{"compound": "gas-phase proton-transfer reaction W(NH2)3Br2 + NH3 → W(NH2)4Br + HBr", "method": "PW6B95-D3(BJ)//ωB97X-D3(BJ)", "remark": "the same calculation in ωB97M-V missed its lab check on activation energies; the saddle lies below the separated products; strong spin-orbit coupling is left out", "ΔH‡(298 K) relative to separated reactants on the doublet surface [kJ mol⁻¹]": 44.1}
{"compound": "NbSi2", "space_group": "P6222", "system": "suspended (0001)-oriented film, 1.1 nm in thickness,, conduction along [11-20] at 300 K, 5 atomic planes thick", "method": "r2SCAN meta-GGA", "remark": "not checked against measurements", "conductance per unit width in the ballistic limit (Fermi energy shifted by -0.2 eV) [G₀/nm]": 7.48, "conductance per unit width in the ballistic limit (Fermi energy shifted by -0.1 eV) [G₀/nm]": 7.81, "conductance per unit width in the ballistic limit (Fermi energy shifted by +0.1 eV) [G₀/nm]": 6.75, "conductance per unit width in the ballistic limit (Fermi energy shifted by +0.2 eV) [G₀/nm]": 6.59}
{"compound": "4H-SiC", "system": "Zn_Si center, 4H polytype, charge -1, spin 1/2, on the hexagonal site of Si, about Cs symmetry, nucleus: C with 4 Si at 1.88 to 1.90 Å, 6.32 Å from the atom with the most spin, mean of 2 alike", "method": "HSE06 hybrid DFT", "¹³C Fermi contact term a [MHz]": 3.84, "¹³C anisotropic hyperfine parameter b (A∥ = a + 2b) [MHz]": 2.64, "atomic spin population (Voronoi partitioning) [electrons]": 0.022, "net s-electron spin within the atom's projector augmented-wave sphere [electrons]": 0.001, "l = 1 component of the spin population in the atom's PAW sphere [electrons]": 0.014}
{"compound": "single Zr atom adsorbed on TiN(111) with a monolayer of NH in the positions the next N layer would occupy", "method": "rev-vdW-DF2", "remark": "the same calculation in r2SCAN+rVV10 missed its lab check on barriers; the adatom is metastable, as it's lower once it enters or rearranges the surface; it has partly or wholly broken a bond of the surface; an idealized termination", "adatom migration barrier for hopping in the most favorable direction [eV]": 1.309}
{"compound": "m-ZrO2", "system": "Ta_Zr–C_O pair, charge -1, on the O site with 4 Zr at 2.15 to 2.27 Å, atom: C with 1 Ta at 1.98 Å and 3 Zr at 2.18 to 2.24 Å, part of the defect", "method": "r²SCAN ΔSCF", "remark": "such values missed their lab check", "initial-state contribution to the C 1s core-level shift relative to interstitial C in charge state +4 [eV]": -9.86}
{"compound": "polar orthorhombic (Pca21) HfO2 with Y on 6.25% of the cation sites and compensating vacancies on 1.56% of the O sites", "system": "+3% biaxially strained (001) film, disorder represented by a single Hf30Y2O63 SQS, concerted polarization flip via Pbcm as the oxygens pass between cations from one side of their plane to the other", "method": "DFT-LDA", "remark": "not checked against measurements", "energy barrier to polarisation reversal, ΔEb [meV per formula unit]": 154.9, "E_reversed − E_initial (dopants fixed in place) [meV per formula unit]": 3.9, "half of the polarisation reversal 2P_s along the c-axis [μC cm⁻²]": 69.3}
{"compound": "CdTe", "system": "P_Cd center, optimal growth conditions for doping, P at 0 eV and Cd at -1.03 eV on a chemical-potential scale where the pure elements are 0", "method": "r²SCAN+rVV10 with HSE06 band edges + a polaron self-interaction correction", "remark": "not checked against measurements", "formation energy in the 0 charge state with the Fermi level at the valence band maximum [eV]": 2.12}
{"compound": "reaction SiH* → H* + Si* on Si-terminated Mo3Si(110) precovered with 5.9 O per nm²", "system": "slab cell with a surface area of 1.35 nm²", "method": "rev-vdW-DF2", "remark": "not checked against measurements", "reaction energy with each species adsorbed separately [eV]": 0.12}
{"compound": "RuTi", "space_group": "Pm-3m", "system": "Zn migration by the vacancy mechanism, on Ti's site, paired with a vacancy of Ti", "method": "RPBE on r²SCAN geometries", "remark": "the same calculation in r2SCAN missed its lab check; may not be converged with the cell's size; an upper bound", "extrinsic diffusion activation energy (fixed vacancy concentration) [eV]": 2.75}
{"compound": "Pt", "space_group": "Fm-3m", "system": "A step (close-packed, with a square microfacet) on the (111) surface, unreconstructed, one layer high, from the vicinal (223) surface with terraces 11.2 Å wide", "method": "DFT (PBEsol)", "remark": "the same calculation in r2SCAN+rVV10 missed its lab check", "energy to form one repeat length of step edge [meV]": 378, "step formation energy β per unit length [meV/Å]": 136.5}
{"compound": "solid C4ClF10Sb (SMILES FC(F)(F)[C](F)(F)[Sb]([Cl])[C](F)(F)C(F)(F)F)", "system": "molecular solid, P21/c, 4 f.u. per primitive cell", "method": "rev-vdW-DF2", "remark": "this method missed its lab check on differences between like compounds; probably too high, as the crystal has no thermal expansion or disorder; the crystal's bond lengths may be wrong, to judge by measurements", "solid-to-vapor entropy change at 1 bar and 298 K [J/(mol K)]": 223}
{"compound": "Al0.25Ga0.75N/Si3N4 heterostructure formed on the polar surfaces of Al0.25Ga0.75N", "system": "Ga dangling bond (backed by three N) (charge +1; 1.1 Å into the Al0.25Ga0.75N from the interface at the metal face (0001) of Al0.25Ga0.75N; nearest its centre are Ga at 0.0 Å, N at 1.9 Å and N at 1.9 Å) in a stack", "method": "PBEsol on HSE06 geometries", "remark": "atoms' shifts narrowly missed their lab check; one small model of the interface", "defect-induced initial-state Ga 2p CLS of a single atom at 3.3 Å from the centre of the defect [eV]": 0.41, "defect-induced initial-state Al 2p CLS of a single atom at 3.3 Å from the centre of the defect [eV]": 0.38, "defect-induced initial-state N 1s CLS of a single atom at 3.5 Å from the centre of the defect [eV]": 0.51, "defect-induced ΔEB(N 1s) (initial state, averaged over 2 atoms 3.7 Å from the defect center) [eV]": 0.33}
{"compound": "near-interface O_i at the Al0.25Ga0.75N(0001)/Al2O3 interface", "system": "4.8 Å into the Al0.25Ga0.75N from interface 1, the Ga face, (0001), of Al0.25Ga0.75N against Al2O3, bonded to 2 Al + 2 Ga at charge +2, bonded to 3 Al at charge -2", "method": "HSE06 hybrid DFT", "remark": "one site in one model; the defect moves or rebonds away from this site", "net magnetic moment (spin only) in charge state -2 [μ_B]": 0.00, "closest-neighbor bond length of the O atom, to Al, charge state -2 [angstrom]": 1.733, "atomic charge of O in the intrinsic atomic orbital basis, charge state -2 [e]": -0.91}
{"compound": "interfacial Si dangling bond (O₂Si back-bonds) at the Si(110)/SiO2 interface", "system": "1.4 Å into the amorphous SiO2 from interface 1, total charge 0, reaction: among the atoms of Si• + H2S, a step that breaks S-H and forms Si-H", "method": "RPBE", "remark": "one path at one site in one model; a more direct path may be much lower; the reactants have a lower arrangement; not checked against measurements", "Ea,fwd [eV]": 0.17}
{"compound": "HI on Ir(111) with 1.9 hfac nm⁻² preadsorbed", "system": "1.61 nm² cell, hfac: hexafluoroacetylacetonate", "method": "rev-vdW-DF2", "remark": "this method missed its lab check on clean surfaces", "energy of adsorption (negative = exothermic) [eV]": -0.78}
{"compound": "β-Si3N4", "system": "silicon vacancies, charge state -4", "method": "HSE06 (partly with r²SCAN force constants) + T-matrix", "remark": "not checked against measurements; the defect's scattering is probably a little low; a charged defect's resonance can depend on the cell's size; this method makes the pure crystal's conductivity far too high; a lower structure may have been missed; this charge state may not be the stable one", "lowest frequency of resonant phonon scattering, identified from phase shifts, sharp or broad [THz]": 5.1}
{"compound": "gaseous AsH(NEt2)2⁺", "system": "doublet, cation of: bis(diethylamino)arsine", "method": "ωB97X-D3(BJ)", "zero-point energy correction [eV]": 7.862}
{"compound": "reaction NiCp(NO)* → Ni(cyclo[CCHCHCHCH])(NO)* + H* on Ni-terminated δ-Ni2Si(100) (axes b < a < c) precovered with 13.4 Si per nm²", "system": "slab cell with a surface area of 1.05 nm²", "method": "harmonic transition-state theory on rev-vdW-DF2", "remark": "this method missed its lab check on clean surfaces' barriers; the surface itself rearranges; may be too fast, as any rise to the separated fragments isn't counted", "log10 of the reaction probability per gas-surface collision at 300 °C": 0.0}
{"compound": "anatase (TiO2)", "system": "Zr_Ti center", "method": "HSE06 hybrid DFT", "minimum Zr–O interatomic distance in charge state 0 [angstrom]": 2.03, "off-center displacement of Zr (charge state 0) [angstrom]": 0.00}
{"compound": "gaseous Ti(SiCl3)Cl3", "system": "name: trichloro(trichlorosilyl)titanium", "method": "G0W0@ωB97X-D3(BJ)//ωB97X-D3(BJ)", "remark": "not checked against measurements", "binding energy of occupied level 1 counted down from the HOMO, degenerate levels counted once [eV]": 10.1, "binding energy of occupied level 2 counted down from the HOMO, degenerate levels counted once [eV]": 11.8, "binding energy of occupied level 3 counted down from the HOMO, degenerate levels counted once [eV]": 12.1, "binding energy of occupied level 4 counted down from the HOMO, degenerate levels counted once [eV]": 12.7, "binding energy of occupied level 5 counted down from the HOMO, degenerate levels counted once [eV]": 13.0, "binding energy of occupied level 6 counted down from the HOMO, degenerate levels counted once [eV]": 13.6}
{"compound": "a free-standing (101) film of 6 cation layers cut from anatase (I41/amd) TiO2", "system": "2×1 cell, bare, doped with 1 Al for Ti and 1 interstitial H per 39 Å² cell, dopants in the outermost cation layer", "method": "r²SCAN+rVV10", "remark": "this method missed its lab check", "Al segregation energy ΔE_seg (mid-film reference, negative when energetically preferred) [eV per Al]": -0.415}
{"compound": "fcc Cu Σ5 (310)[001] symmetric tilt GB with C on an interstitial site", "system": "0.20 nm² of GB area per C atom, stretched perpendicular to the GB plane at 0 K, in-plane lattice parameters fixed, bicrystal of 40 sites, 3.6 Å minimum width, GBs 12 Å apart, strain measured from the undoped bicrystal length, tension taken as positive", "method": "DFT (PBEsol)", "normal stress σ at a strain of 16.5% [GPa]": 17.2, "normal stress σ at a strain of 18% [GPa]": 12.1}
{"compound": "reaction Ti(N(CH3)2)3(Cp)* → Ti(CH3NCH2)(N(CH3)2)2(Cp)* + H* on Si-terminated C54-TiSi2(111) precovered with 2.8 (Cp) per nm²", "system": "slab cell with a surface area of 1.82 nm²", "method": "harmonic transition-state theory on r²SCAN+rVV10//rev-vdW-DF2", "remark": "the same calculation in rev-vdW-DF2 missed its lab check on clean surfaces' barriers; may be too fast, as any rise to the separated fragments isn't counted", "200 °C forward rate constant, log10(k/s⁻¹)": 0.9, "300 °C forward rate constant, log10(k/s⁻¹)": 2.7, "400 °C forward rate constant, log10(k/s⁻¹)": 4.0, "log10 γ (reaction probability per gas-phase collision with the surface, no blocking by the layer, 300 °C)": -9.2}
{"compound": "wurtzite ZnO", "space_group": "P63mc", "system": "Cu on Zn's site next to interstitial Li, charge +1, spin 1/2, about C1 symmetry", "method": "PBEsol on HSE06 geometries", "total spin population on the Cu atoms [electrons]": 0.54, "total spin population on the Li atoms [electrons]": 0.00, "total spin population on the O atoms [electrons]": 0.41, "total spin population on the Zn atoms [electrons]": 0.06}